{"formula": "Sc2Te3", "sg": "R-3", "xc": "HSEsol", "theoretical band gap [eV]": 0.92}
{"formula": "MgScNiCu", "sg": "F-43m, cubic", "xc": "PET-OMat-S (machine-learned potential)", "bulk modulus [GPa]": 90}
{"formula": "Sc8Hf2Zr", "sg": "P-1, triclinic", "case": "(001) face, 13.7 Å film", "xc": "DFT-r2SCAN", "work function [eV]": 3.14}
{"formula": "Be2Ge2P3As", "sg": "C2, monoclinic", "xc": "DFT-r2SCAN", "lattice constant a [Å]": 11.73, "lattice constant b [Å]": 5.239, "lattice constant c [Å]": 5.246}
{"formula": "NaBeZn3P3", "sg": "Cm, monoclinic", "xc": "DFT-PBEsol", "volume [Å³/atom]": 17.2}
{"formula": "Sn2GeSi", "sg": "I-42d, tetragonal", "case": "(110) face, 8.6 Å film, hydrogen-capped", "xc": "HISS", "ionization energy [eV]": 5.03}
{"formula": "ZrS2", "case": "Se(S) in a sheet, 3.12% Se", "xc": "DFT (LDA)", "ionization energy [eV]": 6.49}
{"formula": "YCo2Zn", "sg": "R3m", "case": "neutral Zn vacancy, 32-atom cell", "xc": "DFT-r2SCAN", "density of states within about 0.4 eV of the Fermi level [states/eV per atom]": 0.496, "spin polarisation near the Fermi level [%]": 1.46, "net spin moment of the cell [μB]": 22.38, "largest spin moment on one atom [μB]": 1.786}
{"formula": "Hf4CN", "sg": "I41md", "case": "P substituting for N, 1 in 6", "xc": "MVS", "density of states within about 0.4 eV of the Fermi level [states/eV per atom]": 0.390}
{"formula": "YZrP2", "sg": "R-3m, rhombohedral", "case": "(11-20) face, 13.3 Å film", "xc": "DFT-PBEsol", "density of states within about 0.2 eV of the Fermi level [states/eV per atom]": 0.447}
{"formula": "V3RhAu", "sg": "I4mm, tetragonal", "xc": "DFT-r2SCAN", "density of states within about 0.4 eV of the Fermi level [states/eV per atom]": 0.835}
{"formula": "BaHfAs2", "sg": "P63/mmc, hexagonal", "case": "neutral V(Hf), 32-atom cell", "xc": "BEEF-vdW", "density of states within about 0.4 eV of the Fermi level [states/eV per atom]": 0.355}
{"formula": "Fr2Se3", "sg": "Cmc21, orthorhombic", "xc": "DFT-r2SCAN", "volume [Å³/atom]": 41.2}
{"formula": "Ca6Cu6AsP3Sb2", "sg": "P-6, hexagonal", "xc": "DFT-r2SCAN", "theoretical band gap [eV]": 0.00}
{"formula": "In5Ga2P3As4", "sg": "Cm, monoclinic", "case": "neutral V(In) (site 2 of 5), 42-atom cell", "xc": "DFT-HSE06", "theoretical gap between filled and empty levels [eV]": 0.000, "net spin moment of the cell [μB]": 1, "largest spin moment on one atom [μB]": 0.080}
{"formula": "pyrite-type PtN2", "case": "Cd(Pt), 1 in 16", "xc": "DFT-PBEsol", "substitution energy [eV]": 2.64}
{"formula": "AlGa3Te10", "sg": "P1, triclinic", "xc": "rVV10", "remark": "doubtful: it relaxed to a cell whose proportions differ from the given one's by over 8%", "bulk modulus [GPa]": 22}
{"formula": "YPd2Ga", "sg": "Pnma, orthorhombic", "case": "(100) face, 10.9 Å film", "xc": "DFT-HSE06", "density of states within about 0.2 eV of the Fermi level [states/eV per atom]": 0.479}
{"formula": "Ca2AuCu", "sg": "P4/mmm", "xc": "DFT-r2SCAN", "lattice constant a [Å]": 5.032, "lattice constant c [Å]": 3.597}
{"formula": "VRh8", "case": "(100) film, about 8 Å thick ({110} on the underlying cubic axes), with Ni for the outermost Rh", "xc": "BEEF-vdW", "density of states within about 0.2 eV of the Fermi level [states/eV per atom]": 1.466, "spin polarisation near the Fermi level [%]": -7.29, "largest spin moment on one atom [μB]": 0.482}
{"formula": "La2NiGa10", "sg": "I4/mmm, tetragonal", "case": "neutral V(Ga) (site 3 of 4), 26-atom cell", "xc": "DFT-r2SCAN", "density of states within about 0.4 eV of the Fermi level [states/eV per atom]": 0.290}
{"formula": "Ti2Ta2AlC3", "sg": "P3m1, trigonal", "case": "O(C) (site 4 of 6), 16.7% O", "xc": "DFT-HSE06", "density of states within about 0.4 eV of the Fermi level [states/eV per atom]": 0.261}
{"formula": "Sn2S3Se", "sg": "Cm, monoclinic", "case": "sheet, 2 layers", "xc": "DFT (LDA)", "remark": "doubtful", "electron affinity [eV]": 5.73}
{"formula": "Sc2Rh5B2Si", "sg": "P4/mbm", "xc": "DFT (LDA)", "density of states within about 0.4 eV of the Fermi level [states/eV per atom]": 0.277}